Simulation summary

Crystal; Space group; System; Method; Remark; Result
vitreous Sc2O3; -; one H2O molecule, deepest energy well in a single cell, centered 2.03 Å from the closest atom of the undisturbed matrix, with a closest contact of 1.34 Å between H and O; rev-vdW-DF2 on r2SCAN+rVV10 geometries; "not checked against measurements; a learned potential made the glass; bonds of the glass change; for the intact gas, which may also react with the glass"; incorporation energy E_inc (free-gas reference, negative means bound) 0.12 eV
α-cristobalite SiO2 (101) with silanol number αOH = 4.9 nm⁻² (single silanols); -; "C atom (in a molecule with no bond to the surface; bonded to 2 H, C and S) of intact adsorbed BuSH, adsorbate coverage of 0.61 per nm²"; PBEsol ΔSCF on r2SCAN+rVV10 geometries; not checked against measurements; core-level C 1s binding-energy shift (relative to C bonded to 2 H, C and S in gaseous BuSH) -0.34 eV
the gas-phase dissociative ionization e⁻ + Ga(PH3) → Ga⁺ + PH3 + 2 e⁻; -; -; B2GP-PLYP-D3(BJ)//ωB97X-D3(BJ); not checked against measurements; thermochemical onset at 0 K 6.20 eV
2H-MoSe2; -; Si-on-Se substitution (SiSe), Δμi = 0 for all elements, relative to the elemental phases; DFT-HSE06; not checked against measurements; "formation energy with the Fermi level at midgap 2.64 eV; thermodynamically stable charge state at EF = E_VBM + Eg/2 -1 e; defect formation energy ΔHD,q (q = 0, EF = EV) 2.70 eV; defect formation energy ΔHD,q (q = -1, EF = EV) 3.35 eV"
Si(110) surface with each topmost Si atom bonded to one H atom; -; etch step (*Si)(*SiH)2SiBr + HF(g) → (*Si)(*SiH)SiBrF + *SiH2 (HF breaking the Si-Si chain bond), computational cell spanning 1.25 nm² in the surface plane; r2SCAN+rVV10; its k-points omit Γ, so the gap may be too wide; "theoretical initial thin-slab band gap including surface states 2.08 eV; theoretical band gap of the thin slab at the transition state, including surface states 2.02 eV; theoretical thin-slab energy gap with the products still on the surface, taking surface states into account 2.03 eV"
silicon segregated at the Mo(110)∥Ru(0001) coincidence interface; -; areal solute density 1/1.05 nm⁻², commensurate 15:16 surface cells, θ = 24.7°, ε(Ru) = 3%, 0.9%; DFT-PBEsol; "not checked against measurements; an idealized interface, with no sites tried inside the Ru"; segregation energy at the most stable site, relative to a substitutional site in bulk Mo (negative = favorable segregation) -0.54 eV
regular arsenic-arsenic bond near the interface of Al2O3 with the arsenic-terminated (001) face of In0.5Ga0.5As; -; 1.2 Å into the In0.5Ga0.5As from interface 1, the upper As-terminated (001) face of In0.5Ga0.5As against Al2O3, total charge +1, reaction: among the atoms of As-H-As, a step that breaks As-As and As-H and forms As-As, O-H and Al-O; DFT-r2SCAN; "one path at one site in one model; a more direct path may be much lower; more than one step, with one saddle converged; the products have a lower arrangement; not checked against measurements"; activation energy for the reverse reaction, Ea,r 0.25 eV
formation of SiHI* and an adsorbed hydrogen atom from SiH2I* on silicon-terminated C49-type TiSi2(021) (Miller indices for a < c < b); -; -; r2SCAN+rVV10//rev-vdW-DF2; not checked against measurements; reaction energy with each species adsorbed separately -0.32 eV
gas-phase ionizing electron–WH2F collision yielding F + WH2⁺ + 2e with the ion in a rearranged structure; -; -; PBE0-D3(BJ)//ωB97X-D3(BJ); not checked against measurements; thermochemical onset at 0 K 14.01 eV
alpha-Al2O3; No. 167; Ir-on-Al substitution (IrAl), isotropic average, with 1e20 neutral defects per cm³; PBEsol (partly with r2SCAN force constants) + T-matrix and Boltzmann transport; the same calculation in r2SCAN missed its lab check; "relative lowering of the 300 K lattice thermal conductivity 34 %; thermal resistivity increment ΔW (300 K) 14 m K/kW"
single Ru atom on freestanding pristine monolayer 1T-HfS2; -; -; HSE06+rVV10 on r2SCAN+rVV10 geometries; "not checked against measurements; assumes that the spin changes freely"; cross-layer diffusion barrier starting at the landing site 2.81 eV
hydrogenated amorphous silicon carbonitride (SiCN:H) with 39% H (modelled as Si36N22C28H54); -; reaction Si-H + HF → Si-F + H2 of one molecule with one Si-H bond, mean over 3 typical bonds; rev-vdW-DF2 on r2SCAN+rVV10 geometries; "the same calculation in r2SCAN+rVV10 missed its lab check on reaction energies; the glass is a bond-switching model"; overall reaction energy from the separated molecule and glass to the reacted glass and gaseous by-product (negative if exothermic) -1.41 eV
HF2⁻-induced splitting of the Si–N bond of the water-solvated silicon nitride cluster Si(NH2)2F-NHSiH3; -; no further explicit waters, etchant at 1 mol/L, associative path; ωB97M-V/SMD//B3LYP-D4; "this method missed its lab check; probably overstates the barrier, as another protonated group would leave first; with so few waters the separated reactants lie too high, so the etchant seems too reactive; ωB97M-V's Si-N barriers are far below those from measured etch rates"; "activation free energy at 25 °C (largest rise from the reactants or any earlier minimum, on or off the pathway) 49.5 kJ/mol; log10 k (Eyring, per bond, k in s⁻¹, 25 °C, 1 M etchant) 4.1; log_10 of the per-bond second-order Eyring rate constant (M⁻¹ s⁻¹) at 25 °C in the dilute limit 6.8"
amorphous HfO2/monolayer WSe2 stack; -; "O atom (bonded to 4 Hf at 2.05 to 2.82 Å; 6.6 Å into the amorphous HfO2 from the interface) in a stack"; HSE06 ΔSCF on HSE06+D3(BJ) geometries; "atoms' shifts narrowly missed their lab check; one small model of the interface"; O 1s core-electron binding energy shift (ΔCEBE), with the a-HfO2 interior average set to zero 0.06 eV
an antiparallel bilayer of HfSe2 midway between AbC AcB and AbC BaC stacking; -; at -2% biaxial strain, sites lettered from the bottom, anions in capitals; DFT (LDA); "not checked against measurements; rough, as the gap is nearly or fully closed"; "total energy relative to the AbC AcB stacking 11.70 meV per unit cell; vertical separation between the closest atomic planes of neighboring layers 3.043 Å"
gas-phase dissociation Rh(Me-amd)2⁺ → Rh(Me-amd)⁺ + Me-amd; -; Me-amd: N,N'-dimethylacetamidinato; ωB97M-V//ωB97X-D3(BJ); "not checked against measurements; a ground state's spin is unsure; spin-contaminated"; fragmentation energy at 0 K 3.69 eV
gaseous W(CO)3(PH3)⁺; -; cation of: tricarbonyl(phosphine)tungsten; ωB97M-V//ωB97X-D3(BJ); -; spin multiplicity of the lowest electronic state 2
BN; No. 216; O-on-N substitution (ON), total magnetic moment 1 μB for q = 0 and 0 μB for q = -1; DD-r2SCAN + one-dimensional multiphonon theory with HSE06 coupling; "one charge is never the lowest (negative U); such values missed their lab check badly, and real capture can be far faster"; electron capture cross section by direct multiphonon emission at 300 K for the defect in charge state 0 1.1e-14 cm²
reaction [AsO2(HO2)(OH)]⁻(aq) ⇌ [AsO3(HO2)]²⁻(aq) + H⁺(aq); -; ligand, in any protonation state: peroxide; r2SCAN-D4/SMD//B3LYP-D4 with no outer waters and a literature proton hydration energy; "the same calculation in ωB97M-V/SMD missed its lab check; the method's mean absolute error on like measurements is 4.0 log units"; negative base-10 logarithm of the acid dissociation constant at 25 °C 12.5
gaseous SiF2(OH); -; name: difluoro(hydroxo)silicon; ωB97M-V//ωB97X-D3(BJ); -; "cation relaxation energy (E_relaxed − E_neutral geometry) -1.52 eV; E(anion//anion) − E(anion//neutral) -0.78 eV"
gas-phase dissociative ionization e⁻ + RuEt(CO) → Ru(CO)⁺ + C2H5 + 2 e⁻; -; -; CCSD(T)//ωB97X-D3(BJ); "not checked against measurements; a large triples correction"; thermochemical onset at 0 K 10.10 eV
180° domain wall on the (11-20) plane in wurtzite Zn0.917Ca0.083O; -; (11-20) armchair IDB, one 240-site random-alloy cell; HSE06 on r2SCAN+rVV10 geometries; not checked against measurements; "domain wall energy 147 mJ/m²; average domain wall migration barrier per unit area for a one-step advance of a flat wall 114 mJ/m²"
GaAs (F-43m) with S on 3.12% of the As sites (6.9×10²⁰ cm⁻³); -; periodic array of neutral dopants, at the undoped r2SCAN lattice, no spin-orbit coupling; DFT-r2SCAN; not checked against measurements; number of free electrons per dopant atom 1
gas-phase protolysis Ir(acac)(CO)2 + HI → IrI(CO)2 + Hacac; -; Hacac: acetylacetone (enol), acac: acetylacetonate; transition-state theory with Eckart tunneling on ωB97M-V//ωB97X-D3(BJ); this method missed its lab check on rates; "common logarithm of the limiting high-pressure reaction probability per collision at 100 °C -11.7; common logarithm of the limiting high-pressure reaction probability per collision at 200 °C -10.1; common logarithm of the limiting high-pressure reaction probability per collision at 300 °C -9.1; common logarithm of the limiting high-pressure reaction probability per collision at 400 °C -8.3"